Computed values

r2SCAN+rVV10 gives the etch step (*Ge)(*GeH)(*Si)SiF + HF(g) → (*GeH)(*Si)SiF2 + *GeH (HF breaking the Si-Ge back bond) on (2×1)-reconstructed Si0.5Ge0.5(100) surface with each dimer atom terminated by one hydrogen atom (Si site with initial bond lengths Si–F 1.61 Å, Si–Si 2.36 Å, Si–Ge 2.39 and 2.46 Å, cleavage of the 2.39 Å bond, 1.22 nm² surface cell) (remark: one random arrangement of the alloy) a change in surface-normal dipole per cell at the TS vs. the pre-reaction surface (outward positive) of -0.04 e Å, a Hirshfeld charge on the reacting Ge atom at the transition state of -0.04 e, a Hirshfeld charge on the reacting Si atom at the transition state of 0.25 e, a Hirshfeld charge on the reacting F atom at the transition state of -0.10 e, a Hirshfeld charge on the reacting H atom at the transition state of 0.07 e and an outward supercell dipole with surface-bound products minus that of the starting surface of -0.10 e Å.
r2SCAN+rVV10 predicts that the etch step (*Si)2(*SiH)Si(NH2) + HF(g) → (*Si)(*SiH)SiF(NH2) + *SiH (HF breaking the Si-Si back bond) on Si(100)-(2×1) surface with one NH2 and one H per dimer (all NH2 on the same side of the dimer row) (computational cell spanning 1.18 nm² in the surface plane) (remark: the product has a lower form) has an outward supercell dipole with surface-bound products minus that of the starting surface of 0.00 e Å.
r2SCAN+rVV10 gives the etch step (*O)2SiF2 + HCl(g) → (*O)SiClF2 + *OH (HCl breaking the Si-O back bond) on SiO2 (amorphous, F coverage 4.1 nm⁻²) (attack on the 1.61 Å bond of the Si with pre-reaction bonds to F (1.56, 1.58 Å) and O (1.60, 1.61 Å), in a cell of 1.45 nm²) (remark: one patch of a glass that a learned potential made; one site of one small amorphous model; the surface is metastable, as it has a lower form) a change in surface-normal dipole per cell at the TS vs. the pre-reaction surface (outward positive) of 0.05 e Å and an outward supercell dipole with surface-bound products minus that of the starting surface of 0.10 e Å.
r2SCAN+rVV10 gives the etch step (*Ge)SiH2F + H2O(g) → *GeH + SiH2F(OH)(g) (H2O breaking the last Si-Ge back bond) on Ge(111) surface with each topmost Ge atom bonded to one H atom (computational cell spanning 1.25 nm² in the surface plane) a change in surface-normal dipole per cell at the TS vs. the pre-reaction surface (outward positive) of 0.24 e Å, a Hirshfeld charge on the reacting Ge atom at the transition state of -0.08 e, a Hirshfeld charge on the reacting Si atom at the transition state of 0.45 e, a Hirshfeld charge on the reacting O atom at the transition state of -0.12 e, a Hirshfeld charge on the reacting H atom at the transition state of 0.11 e and a post-reaction outward dipole of the simulation cell minus that of the pre-reaction surface (any gas-phase product excluded) of 0.07 e Å.